DFT results

orthorhombic Mn-Ag compound MnAg$_3$ (#25) by PBE (remark: doubtful) → ⟨v$_F$⟩ 5.395 10⁵ m/s
CuAu-I ordered In$_{0.5}$Ga$_{0.5}$As (#115) by PET-MAD-S 1.6 (machine-learned potential) → volume 26 Å^3/atom
zincblende Si$_{0.5}$Sn$_{0.5}$ by PBE → relative energy vs. the Cm polymorph 23.52 meV per atom
orthorhombic ordered Sn$_{0.4}$Si$_{0.6}$ (#44), (100) in-plane biaxial strain of +0.5% by GFN1-xTB (tight binding) → total energy per atom referenced to zero strain 0.595 meV per atom, average of the two in-plane principal stresses (tension taken as positive) 0.634 GPa